Simulation summary

Cr3S4-type Ti2FeS4 (C2/m), (001) slab, 5.3 Å film; DFT-PBEsol; DOS near E_F (about ±0.2 eV): 0.918 states/eV per atom; degree of spin polarisation around E_F: -41.90 %; max. atomic spin moment m_s: 2.741 Bohr magnetons
TiVO4 (Cmmm); DFT (LDA); net spin moment: 0.16 Bohr magnetons per atom
MgGePAs (R3m), (11-20) surface, 8.0 Å film; DFT-PBEsol; ⟨d_NN⟩: 2.387 Å; extent of the slab's atomic coordinates along the surface normal: 7.327 Å; shortest interatomic contact: 2.316 Å
V2NbTaO10 (P4), Cl substituting for O (site 4 of 4), 1 in 20; DFT-PBE (remark: doubtful: the moment doesn't fit the electron count, so bands are partly filled on this k-mesh); total spin moment per cell: 0.778 Bohr magnetons; max. atomic spin moment m_s: 0.207 Bohr magnetons
GeSi2N4 (Pm), In substituting for Si (site 4 of 4), 1 in 8; DFT-PBE; substitution energy: 5.33 eV
B2 iron rhodium (Pm-3m), (110) slab, 12.8 Å film; DFT-PBE; surface energy: 1.90 J/m^2
AlCdTi4C2 (P-6m2), (11-20) slab, 7.6 Å film; DFT-PBEsol; work function φ: 3.41 eV
Al4GaInP6 (Cm); DFT-PBEsol; atomic volume: 21.1 Å³ per atom